Simulation summary

Sr₂HgI₄ (space group R3̄m, #166), on the lattice of Ca2HgI4 by DD-r²SCANH => calculated minimum direct band gap 4.596 eV
Pb2MgI6 (space group P-31m) by rev-vdW-DF2 => calculated minimum direct band gap 2.519 eV
Sn₄CdSeTe₄ (space group R3m, #160), on the lattice of Sn4GeSeTe4 by DFT-HSE06 => calculated minimum direct band gap 0.396 eV
MgInBr₂Cl (space group P4/mmm, #123), +3% uniaxial strain along [110], other dimensions held by DFT-HSE06 => calculated minimum direct band gap 3.590 eV, total energy per atom referenced to zero strain 3.531 meV per atom, uniaxial stress (tension positive) 1.298 GPa
Cu₂SnCl₆ (space group R3, #146), +3% biaxial strain in the (0001) plane, other dimensions held by TASK => calculated minimum direct band gap 1.121 eV
zinc-blende CdS (space group F-43m), +0.5% uniaxial strain along [001] by DFT-HSE06 => calculated minimum direct band gap 1.889 eV; vs lab value: unstrained CdS (sphalerite, F-43m): band gap 2.42 eV (298 K)
orthorhombic SiS2 (space group Ibam), -1% uniaxial strain along [100] by TASK => calculated minimum direct band gap 4.658 eV
ordered CdS₀.₈Se₀.₂ (space group Cm, #8), +1.5% uniaxial strain along [010] by DFT-PBEsol => calculated minimum direct band gap 0.858 eV